Computed values

[DD-r2SCAN] m-HfO2, point defect Na(Hf), net magnetization 1 μB (q = 0), 0 μB (q = -1), metastable geometry for q = 0 (remark: from an extrapolated curve; such values missed their lab check): relaxation energy (charge 0, from the geometry of charge -1) = 1.43 eV, Huang Rhys factor (charge 0, from the geometry of charge -1) = 42